Sc₂SeP in R3m / HSE06 hybrid DFT / volume 19.6 Å³ per atom
Rb₂LuGaBr₆ in R3̄ / r2SCAN meta-GGA / volume 36.2 Å³ per atom
ordered Ta₀.₅Nb₀.₅W in Immm / HSEsol / volume 16.3 Å³ per atom
BaSrAgZn in R3m / SevenNet-l3i5 (machine-learned potential) / volume 38.5 Å³ per atom